HSE06 ΔSCF on r2SCAN+rVV10 geometries gives a surface Zr atom (bonded to 6 O, and to F of the adsorbate; 0.9 Å below the adsorbate-free surface's top heavy atom; one of 3 alike) beside reacted WF6 (split into F5W (on O and Zr) and F (on Zr)) on clean monoclinic ZrO2(-111) surface (θ = 0.75 nm⁻²) (remark: its lab check passed, but had no case like this; other products may be lower; less sure for a transition metal in a compound) a Zr 3d5/2 core-level shift with respect to the substrate line of 0.30 eV.